Computed values

YAgTeS (space group Cmm2, #35); PET-OMat-S (machine-learned potential); isotropic aggregate VS: 1.715 km/s; Debye characteristic temperature from elastic data: 194.7 K
Cd2SnO4 (space group C2/m), neutral Cd-on-Sn antisite, 28-atom cell; DFT (r2SCAN); net spin magnetic moment per cell: 2 μB; max. atomic spin moment ms: 0.248 μB
Ba3Pd7In2 (space group C2/m), Pb substituting for In, 1 in 6; AM05; average DOS within approximately ±0.4 eV of the Fermi level: 0.422 states/eV per atom
WPt6Cu (space group P4/mmm, #123), Pd at the Pt position (next to 4 Cu and 8 Pt), 1 of 24 replaced; DFT (r2SCAN); a-axis length: 3.933 Å; c: 7.669 Å; average distance from the dopant site to its 12 nearest neighbors: 2.766 Å; volume change per atom: -0.050 %
RhCoPt2 (space group R-3m), (11-20) surface, 5.4 Å film; DFT (r2SCAN); magnetization M: 1.2 μ_B/atom
LaZn2GaGe (space group Imm2, #44), (010) surface, 4.3 Å thick layer; DFT (LDA); E_vac − EF: 4.4 eV
Cd5SeS2Te2 (space group Cm, #8); SevenNet-l3i5+D3(BJ) (machine-learned potential); polycrystalline shear modulus in the Voigt-Reuss-Hill approximation: 12.13 GPa; VRH Young's modulus: 33.52 GPa; maximum phonon frequency at Γ (simulation cell): 264.7 1/cm; mixing energy relative to Cd5S3Te2 and Cd5Se3Te2 in the Imm2 structure: 0.658 meV per atom; νH: 0.382; polycrystalline P-wave velocity: 3.421 km/s
Sr3VN3 (space group Cmcm, #63), neutral Sr vacancy (site 2 of 2), supercell size: 28 atoms; GAM; calculated largest eigenvalue gap in the neighborhood of the Fermi level: 0.216 eV; calculated energy gap between occupied and unoccupied states: 0.031 eV